First-principles data

Compound  Space group  Functional  Calculated least direct gap [eV]
Mg3CdO4  Pmmm  r²SCAN  3.46